Computed values

According to DFT (PBEsol), In2Al2GaAs4Sb (Cm) has an electron effective mass m* of 0.03 m_0.
According to DFT (PBEsol), Ga₄AlP₅ (I-4) has an electron effective mass m* of 0.33 m_0.
At the revPBE+D3(BJ) level, CdZn₃O₄ (Pm) shows an electron effective mass m* of 0.10 m_0.
According to r2SCAN+D3(BJ), Be₂Cd₂Se₃Te (Pmm2) has an electron effective mass m* of 0.17 m_0.